Compound, Symmetry, Theory, Volume-normalized absorption cross section of a small nanosphere in water (400–700 nm) [μm²/μm³], Volume-normalized absorption cross section of a small nanosphere in water (700–1350 nm) [μm²/μm³]
Fe3Co4Ge2, P-3m1, DFT-r2SCAN, 15, 7.0
SrBaB12, "Fm-3m, no. 225", DFT-r2SCAN, 4.6, 0.05
CrMo2Ta, "P4mm, no. 99", DFT-r2SCAN, 9.3, 4.0
VNi2Ir8, C2/m, DFT-r2SCAN, 7.5, 1.9
BaPd2In, R-3m, DFT-r2SCAN, 29, 7.6
GeSiTe3, "P-31m, no. 162", r2SCAN+rVV10, 6.7, 5.1
GaZn6Ca12, "Im-3, no. 204", DFT-r2SCAN, 38, 5.4
AlPd4Y5, "P4/mmm, no. 123", DFT-r2SCAN, 27, 7.4
AuCuPd2, "P4/mmm, no. 123", DFT-r2SCAN, 20, 4.6
In2GaBi2, Ibam, r2SCAN+rVV10, 5.7, 1.5
Ni4Ca2Ge3P, "P4mm, no. 99", DFT-r2SCAN, 20, 9.2
dhcp La, P63/mmc, DFT-r2SCAN, 13, 3.2
Y6Si2AsSe3, "C2/m, no. 12", DFT-r2SCAN, 15, 5.7
BiPt9Y2, "P4/mmm, no. 123", DFT-r2SCAN, 8.9, 3.8
NbSrO3, "Cmcm, no. 63", DFT-r2SCAN, 19, 15
Mn4VZr, "R3m, no. 160", DFT-r2SCAN, 13, 4.5
In2Cu2PdNiTi2, "P-4m2, no. 115", DFT-r2SCAN, 11, 6.1
La3Ru2, R-3c, DFT-r2SCAN, 11, 4.4
Ga2MgBaSi, "Imm2, no. 44", DFT-r2SCAN, 11, 5.2
LaPtZn2Al, Imm2, DFT-r2SCAN, 23, 4.0
V4Ge2CN, P-3m1, DFT-r2SCAN, 16, 5.2
Sr3Hf2ZrAs6, C2/m, DFT-r2SCAN, 16, 4.0
Ti4C2O, "C2/m, no. 12", DFT-r2SCAN, 16, 5.0
InZnPd, "I4/mmm, no. 139", DFT-r2SCAN, 24, 2.8